the first intermediate in the aqueous cleavage of the Si-N bond of Si(NH2)(OH)2-N(SiH3)2 (a cluster model of silicon nitride) by water (3 further explicit waters, in pure water, associative path; at this point: adduct) was studied in B3LYP-D4/C-PCM, where its Si-N distance (bond to the leaving group) equals 1.766 Å.

gas-phase cleavage of the parent ion MoBr<sub>5</sub>⁺ into the fragment ion MoBr<sub>4</sub>⁺ and atomic Br was studied in ωB97M-V//ωB97X-D3(BJ) (remark: not checked against measurements; unsure, as CCSD(T) disagrees; a ground state's spin is unsure), where its dissociation energy at 0 K equals 0.49 eV.

the reaction 3 Ni(CH2CHCH2)Cp(g) + 1/2 [AlCl3]2(g) + 9/10 H2(g) → Ni3Al(s) + 24/5 CpH(g) + 3 HCl(g) was studied in CCSD(T) with measured sublimation enthalpies and rev-vdW-DF2's formation energy of the solid, where its reaction enthalpy at 298 K equals 2.54 eV.

Within r2SCAN + spin-orbit coupling, PdLa in Cmcm (remark: not checked against measurements) is found to have a Fermi surface area summed over both spins of 24.7 Å⁻², a mean Fermi velocity of 5.77 ×10⁵ m/s and a density of states at the Fermi level of 0.703 states/(eV atom).

B2* → 2 B* on the Al-terminated (100) surface of RuAl was studied in r2SCAN+rVV10//rev-vdW-DF2 (remark: not checked against measurements), where its reaction energy (each species adsorbed separately) equals 1.69 eV.

Within r2SCAN+rVV10, Ta(NMe2)5 adsorbed on a free sheet of graphene (adsorbed without dissociation, 0.77/nm²) is found to have a net Bader charge on the adsorbate of 0.01 e and a work function change on adsorption of -0.34 eV.

Gd incorporated on the Al sublattice in AlN (neutral charge state) was studied in DFT (r2SCAN), where its on-site force constant of Gd (softest direction) equals 21.4 eV/Å², its on-site force constant of Gd (intermediate direction) equals 25.3 eV/Å² and its on-site force constant of Gd (stiffest direction) equals 25.3 eV/Å².

Within ωB97M-V/SMD//B3LYP-D4, the aqueous cleavage of the Si-O bond of Si(CH3)3-OSi(OH)3 (a cluster model of a silylated oxide or low-k film) by F⁻ with NH4⁺ (associative route in 1 M pre-associated etchant with 3 extra explicit solvent waters) (remark: this method missed its lab check; the change with temperature is unreliable) is found to have a Gibbs energy barrier at 80 °C (largest rise from the reactants or any minimum reached first) of 97.7 kJ/mol and a log10 of the Eyring rate per bond in s⁻¹ (80 °C, 1 mol/L of preassociated etchant) of -1.6.